Calculated properties

Crystal, Symmetry, System, Theory, Remark, Result
ordered Cd0.25Zn0.75O, "P-4m2, No. 115", uniaxial [001] strain of +1%, r2SCAN, -, wavenumber of the lowest-lying optical phonon at the Brillouin zone centre (negative if imaginary) 63.58 cm-1
Ca2H2O2ClBr, "P3m1, No. 156", same cell size and shape as Pb2H2O2ClBr, PBEsol, -, wavenumber of the lowest-lying optical phonon at the Brillouin zone centre (negative if imaginary) 44.49 cm-1; average high-frequency dielectric constant 2.951; polarization-averaged long-wavelength refractive index 1.718; refractive index difference ne − no -0.025
AuCo7, "Fm-3m, No. 225", -, EAM (force field), -, wavenumber of the lowest-lying optical phonon at the Brillouin zone centre (negative if imaginary) 88.52 cm-1
In7P3As3Sb, R3m, -, PET-MAD-S 1.6 (machine-learned potential), "metallic, and in good metals electrons carry most of the heat; the lattice part leaves out scattering by electrons, so may be too high", "wavenumber of the lowest-lying optical phonon at the Brillouin zone centre (negative if imaginary) 24.54 cm-1; lattice thermal conductivity at room temperature, averaged over x, y and z 12.51 W/mK; phonon thermal conductivity perpendicular to the c-axis at room temperature 13.31 W/mK; lattice contribution to the c-axis thermal conductivity at room temperature 10.91 W/mK; mean κ_lat of the monoisotopic crystal at room temperature 12.54 W/mK"
MoZr3, "Immm, No. 71", -, HSE06, -, wavenumber of the lowest-lying optical phonon at the Brillouin zone centre (negative if imaginary) -34.69 cm-1
Co3TlAl2, P4/mmm, -, HSE06, -, wavenumber of the lowest-lying optical phonon at the Brillouin zone centre (negative if imaginary) 76.21 cm-1
TiF (titanium(I) fluoride), "R-3m, No. 166", at 3 GPa, rVV10, -, wavenumber of the lowest-lying optical phonon at the Brillouin zone centre (negative if imaginary) 140.5 cm-1
ordered Sn0.5Si0.5O2, "Pmmm, No. 47", -, HISS, -, wavenumber of the lowest-lying optical phonon at the Brillouin zone centre (negative if imaginary) -226.2 cm-1